Computed values

crystal, symmetry, functional, result
Cs2S (331) surface, Fm-3m, r2SCAN meta-GGA, surface energy 0.20 J/m²
VMn2O6, P4_2/mnm, r²SCAN+U, net magnetic moment 0.78 μB per atom
Sr5GeAs2, Pnma, r2SCAN meta-GGA, volume 32.9 Å³ per atom
γ-Ge3N4 (100) surface, Fd-3m, r2SCAN meta-GGA, surface energy 1.92 J/m²